Computed values

| Crystal | Symmetry | experimental value | Functional | Remark | Result |
|---|---|---|---|---|---|
| hexagonal Ta2AlC(0001)/hexagonal gallium nitride (10-10) stack | - | - | r2SCAN+rVV10 | - | shortest distance across 2.07 Å; interface dipole 0.723 eV |
| orthorhombic NdRhO3(001) on top of cubic cadmium telluride (110) | - | - | r2SCAN+rVV10 with HSE06 band edges | 4f levels left out | valence offset (film less substrate) -0.399 eV; conduction offset (film less substrate) 0.572 eV |
| body-centered tetragonal indium(101)/L21 Co2FeAl(100) stack | - | - | r2SCAN+rVV10 | - | work of separation 2.88 J/m²; shortest distance across 2.59 Å; contact potential -0.180 eV |
| rhombohedral lanthanum aluminate (01-12)/cubic manganese selenide (100) stack | - | - | r2SCAN+rVV10 | - | shortest distance across 1.98 Å |
| tetragonal MnIr(101) contact on zircon-type tantalum borate (110) | - | - | r2SCAN+rVV10 with HSE06 band edges | this method failed a lab check: a barrier's change between two metals on one substrate | electron barrier 1.33 eV; hole barrier 3.96 eV |
| P63/mmc WB2(0001) on R-3m MgCN2(01-12) | - | - | r2SCAN+rVV10 with HSE06 band edges | this method failed a lab check: a barrier's change between two metals on one substrate | electron barrier 2.11 eV; hole barrier 2.92 eV |
| rhombohedral alumina(01-12)/orthorhombic germanium selenide (100) stack | - | - | r2SCAN+rVV10 | - | work of separation 0.485 J/m²; shortest distance across 2.68 Å; interface dipole -0.175 eV |
| Ni(111) on ZrO2(210) (polar orthorhombic hafnia structure) | - | Ni on ZrO2: work of adhesion = 0.9 J/m² (liquid metal) | r2SCAN+rVV10 | this method failed a lab check: a work of adhesion's change between two substrates | work of separation 1.41 J/m²; work of adhesion (at most twice the metal's surface energy) 1.41 J/m²; contact angle 115 degrees |
| monoclinic SrBi2O4(100)/half-Heusler YNiSb(110) stack | - | - | r2SCAN+rVV10 | - | work of separation 0.969 J/m²; shortest distance across 2.31 Å; interface dipole -1.24 eV |
| hexagonal rhenium(10-10)/orthorhombic barium germanate (001) stack, fit 2 | - | - | r2SCAN+rVV10 | - | shortest distance across 2.21 Å; interface dipole 3.62 eV |
| rock-salt potassium hydride (100) on top of rock-salt magnesium oxide (100) | - | - | r2SCAN+rVV10 with HSE06 band edges | - | valence offset (film less substrate) 1.01 eV; conduction offset (film less substrate) -1.17 eV |
| Cu(111) on Y2Si2O7(110) (thortveitite structure) | - | - | r2SCAN+rVV10 | - | spacing 2.10 Å |
| rhombohedral KErS2(0001)/hexagonal zinc sulfide (0001)A [4H polytype] stack | - | - | r2SCAN+rVV10 | - | work of separation 0.224 J/m²; shortest distance across 3.21 Å; interface dipole -2.23 eV |
| P-3m1 ZrS2(0001) on P63/mmc BN(0001), fit 2 | - | - | r2SCAN+rVV10 with HSE06 band edges | - | valence offset (film less substrate) -0.135 eV; conduction offset (film less substrate) -3.98 eV |
| hexagonal molybdenum diselenide (0001) on top of hexagonal perovskite Ba5Nb4O15(0001) | - | - | r2SCAN+rVV10 with HSE06 band edges | - | valence offset (film less substrate) 0.866 eV; conduction offset (film less substrate) -1.83 eV |
| monolayer CH stacked on monolayer tin selenide | - | - | r2SCAN+rVV10 | - | binding energy 15.7 meV/Å²; spacing 2.75 Å; interface dipole -0.236 eV |
| Ni3Sn | P63/mmc | - | r2SCAN | - | shear modulus 74 GPa; Young's modulus 197 GPa |
| hexagonal YCu5(0001)/hexagonal chromium aluminum carbide (0001) stack | - | - | r2SCAN+rVV10 | - | work of separation 4.42 J/m²; shortest distance across 2.50 Å; contact potential -0.0973 eV |
| monoclinic hafnium triselenide (001) on top of tetragonal strontium tungstate (001) | - | - | r2SCAN+rVV10 with HSE06 band edges | - | valence offset (film less substrate) 2.58 eV; conduction offset (film less substrate) -2.54 eV |
| cubic titanium nitride (100)/orthorhombic ruthenium diarsenide (101) stack | - | - | r2SCAN+rVV10 | - | shortest distance across 2.05 Å; interface dipole -1.55 eV |
| hexagonal boron nitride (0001) on top of β-TeO3(0001) | - | - | r2SCAN+rVV10 with HSE06 band edges | - | valence offset (film less substrate) 2.78 eV; conduction offset (film less substrate) 5.15 eV |
| molybdenum(110) bonded to calcium oxide (110) | - | - | r2SCAN+rVV10 | - | spacing 2.27 Å |
| boron arsenide (110) with an ytterbium overlayer | - | - | r2SCAN with HSE06 band edges | this method failed a lab check: a barrier's change between two contacts on one III–V crystal; this method failed a lab check: a barrier's change between two nitrides or other such compounds on Si or Ge | electron barrier 1.38 eV; hole barrier 0.381 eV |
| orthorhombic ScAlN2(100) [wurtzite (11-20)]/orthorhombic RbO(011) stack | - | - | r2SCAN+rVV10 | - | work of separation 0.576 J/m²; shortest distance across 2.25 Å; interface dipole 2.43 eV |